Computed values

Ga2ZnLi4 in R3m, (20-25) slab
functional: r2SCAN
γ_surf: 0.8 J/m2

Tc3Ge in P63/mmc, (21-30) surface
functional: r2SCAN
γ_surf: 1.8 J/m2

InGaTe2 in R3m, (01-18) surface
functional: r2SCAN
remark: may be polar
γ_surf: 0.3 J/m2

AlPtLi2 in F-43m, (111) slab
functional: r2SCAN
γ_surf: 0.9 J/m2

Be2TeSe in I-42d, (110) surface
functional: r2SCAN
γ_surf: 0.5 J/m2

K2AuAsS4 in P21/m, (011) surface
functional: r²SCAN+rVV10
γ_surf: 0.3 J/m2

TiPbBa2O6 in P4mm, (101) slab
functional: r2SCAN
γ_surf: 1.0 J/m2

ordered K2Te1.5S1.5 in P1, (10-1) slab
functional: r²SCAN+rVV10
γ_surf: 0.3 J/m2

RuSi3B4C3 in P3m1, (01-17) slab
functional: r2SCAN
γ_surf: 2.6 J/m2

TaY2C2 in P-3m1, (0001) slab
functional: r²SCAN+D4
γ_surf: 1.1 J/m2

BeKP3O9 in P212121, (101) slab
functional: r²SCAN+rVV10
γ_surf: 0.7 J/m2

BeOs3Sc3Ge2 in P-62m, (0001) slab
functional: r2SCAN
γ_surf: 2.2 J/m2